Calculated properties

1. HfO2 (Pca21), Sc on Hf's site, charge 0, spin 1/2, about C1 symmetry, nucleus: O with 3 Hf at 2.04 to 2.16 Å, 2.74 Å from the atom with the most spin: HSE06 hybrid DFT (remark: a lower, rearranged state exists; the electron may be partly the host's own) isotropic ¹⁷O hyperfine constant A$_{iso}$ -5.29 MHz, electron–nuclear dipolar coupling constant T for ¹⁷O (A∥ = A$_{iso}$ + 2T) -4.77 MHz, C$_{Q}$(¹⁷O) 2.38 MHz, asymmetry parameter of the electric-field-gradient (EFG) tensor 0.68, Voronoi spin population of the atom 0.025 electrons, s-orbital spin population in the atom's PAW sphere 0.001 electrons
2. monoclinic ZrO$_{2}$ (P2$_{1}$/c, no. 14), calcium–tantalum defect pair (Ca$_{Zr}$–Ta$_{Zr}$), charge -2, spin 1/2, about C1 symmetry, nucleus: O with 3 Zr at 2.10 to 2.31 Å and 1 Ta at 2.24 Å, 2.24 Å from the atom with the most spin: DD-PBE0 on HSE06 geometries isotropic ¹⁷O hyperfine constant A$_{iso}$ -0.01 MHz, electron–nuclear dipolar coupling constant T for ¹⁷O (A∥ = A$_{iso}$ + 2T) -3.72 MHz, C$_{Q}$(¹⁷O) -1.10 MHz, Voronoi spin population of the atom 0.039 electrons